Computed values

formula  space group  functional  result
Ge$_{3}$SiO$_{8}$  R$\bar{3}$  PBE  calculated bandgap energy 1.58 eV
Hf$_{5}$CP$_{4}$  R$\bar{3}$m  PBEsol  DOS within ~0.2 eV of E$_{F}$ 0.346 states/eV per atom